Computed values

MgTaNi<sub>2</sub> [No. 123] by LAK → formation energy per atom -0.1 eV per atom
ScNbO<sub>4</sub> [No. 88] by PET-OMAD-S (machine-learned potential) → frequency of the lowest Γ-point optical mode (negative values denote imaginary frequencies) 102.9 cm-1
rutile MoO2 [P42/mnm] by PBEsol+U+SOC → DOS within ~0.2 eV of E<sub>F</sub> 0.058 states/eV per atom, maximum site-projected spin moment 2.050 μ_B, maximum absolute site-resolved orbital moment m<sub>orb</sub> 0.130 μ_B
Ca<sub>4</sub>PoTe<sub>3</sub> [No. 221] by LDA → electron band mass 0.29 m₀
W<sub>2</sub>Mo<sub>2</sub>S<sub>7</sub>Se [No. 156] by r²SCAN+D3(BJ) → calculated minimum direct energy gap 1.359 eV
Cu<sub>2</sub>SnTe<sub>3</sub> [No. 44], P = 3 GPa by r²SCAN → first-shell Te bond distance (max.) 2.824 angstrom, volume change -5.038 %
Rb<sub>2</sub>VF<sub>4</sub> [No. 139], +0.5% biaxial strain parallel to (001) by r²SCAN+D3(BJ) → maximum site-projected spin moment 2.410 μ_B, strain energy per atom 0.335 meV per atom, mean in-plane stress (negative in compression) 0.634 GPa
La2Rh4NiPdB2 [I4/mmm], +3% uniaxial strain along [001] by PBEsol (remark: without LO-TO splitting) → ω<sub>max</sub>(Γ) 628 cm-1
Zr-In-Ga compound ZrInGa₂ [I4̄m2, tetragonal] by MS1 → formation energy per atom -0.5 eV per atom
In<sub>3</sub>GaPSb<sub>3</sub> [No. 160], P = 2 GPa by r²SCAN → frequency of the lowest Γ-point optical mode (negative values denote imaginary frequencies) 28.00 cm-1
Rb<sub>5</sub>BrI<sub>4</sub> [No. 139] by PBEsol → elastic stiffness c13 3.06 GPa, elastic stiffness c33 28.25 GPa, elastic stiffness c44 2.96 GPa, polycrystalline Poisson's ratio ν (Hill average) 0.291, longitudinal sound velocity v<sub>l</sub> (polycrystalline) 2.285 km s⁻¹, transverse sound velocity v<sub>t</sub> of the polycrystalline aggregate 1.240 km s⁻¹
CaBi<sub>2</sub>HfO<sub>6</sub> [No. 146], -3.6% biaxial strain parallel to (0001) by SCAN → calculated electronic band gap 3.5 eV